Simulation summary

Sc₃BN₄ in Imm2, No. 44 was studied in HSE06 hybrid DFT, where its D_calc equals 3.400 g/cm^3, its mean nearest-neighbor separation equals 1.834 Å, its unit cell dimension a equals 3.178 Å, its lattice constant b equals 10.05 Å and its lattice constant c equals 6.170 Å.
Within r2SCAN meta-GGA, NbSi in Cmmm, No. 65 is found to have a D_calc of 6.408 g/cm^3, a mean nearest-neighbor separation of 2.590 Å, a unit cell dimension a of 3.559 Å, a lattice constant b of 4.681 Å, a lattice constant c of 3.765 Å and an avg. NN distance at the Nb site (12 neighbors) of 2.845 Å.